Calculated properties

Task: estimate the RS-DDH result for tin at the arsenic position in In3AsS3 [P1] (substituted fraction x = 1/4) (remark: doubtful: a missing or small moment may come from starting with too little spin, or none).
Answer: calculated widest gap near the Fermi level 0.620 eV, calculated gap between filled and empty levels 0.000 eV, net spin moment of the cell 0.000 μB and largest spin moment on one atom 0.000 μB

Q: What does HSE12s give for the (110) surface of Pd2AuCu3 [P4/mmm] (4.3 Å film)?
A: The calculated band gap is 0.00 eV.

Q: What does PBEsol give for the (001) surface of Ir2Co [C2/m] (12.0 Å film)?
A: The work function is 5.38 eV.

Task: estimate the MACE-MPA-0 (machine-learned potential) result for LaRhAsO [P4/nmm] (remark: without LO-TO splitting).
Answer: top optical phonon 403 cm⁻¹

Task: estimate the PBEsol+DMFT result for a neutral manganese vacancy in MnAu4Al2 [I4/mmm] (28-site supercell).
Answer: largest lasting moment of a d shell in the paramagnet 3.526 μB and largest instantaneous moment of a d shell 3.664 μB

Task: estimate the r²SCAN result for VAu3 [I4/mmm].
Answer: lattice constant a 4.124 Å and lattice constant c 7.941 Å

Q: What does Hartree-Fock give for a neutral Te vacancy (site 9 of 10) in MgCdZn8Te10 [P1] (40-atom cell)?
A: The calculated widest gap near the Fermi level is 6.970 eV and the calculated gap between filled and empty levels is 6.970 eV.

Q: What does PBEsol give for neutral interstitial oxygen in HfTiGe [P4/nmm] (24-site supercell, all Δμ = 0 relative to the elemental phases)?
A: The defect formation energy is -4.48 eV.

Task: estimate the HSE06 result for Ga2Se2Te [I41md].
Answer: calculated widest gap near the Fermi level 2.655 eV and calculated gap between filled and empty levels 2.655 eV

Task: estimate the HSE06+D3 result for a nanosheet of SiS [Cmc21] (1 ML).
Answer: calculated band gap 1.08 eV

Task: estimate the PBEsol result for Bi substituting for Cd in AgCuCdSiSe4 [I-4] (1 in 4) (remark: doubtful).
Answer: net spin moment of the cell 0.185 μB and largest spin moment on one atom 0.054 μB

Q: What does HSE06 give for the W4Mo3 (11-20) surface [R3m] (d_slab = 8.9 Å)?
A: The density of states within about 0.2 eV of the Fermi level is 0.591 states/eV per atom.

Q: What does PBEsol give for a neutral germanium vacancy in La2Rh3Ge [P63/mmc] (36-site supercell, all Δμ = 0 relative to the elemental phases)?
A: The defect formation energy is 2.78 eV.

Q: What does r²SCAN give for a neutral phosphorus vacancy (site 3 of 4) in Al5P4As [Cm] (50-site supercell)?
A: The net spin moment of the cell is 1 μB and the largest spin moment on one atom is 0.127 μB.

Q: What does rev-vdW-DF2 give for a nanosheet of ZrS2Br2 [P-1] (1 ML) (remark: doubtful: it includes the strain energy of another functional's geometry)?
A: The energy of formation is -1.39 eV per atom.

Q: What does PET-MAD-S 1.6 (machine-learned potential) give for the Sc4AuSe3 (010) surface [P2/c] (d_slab = 7.7 Å)?
A: The surface energy is 1.28 J/m².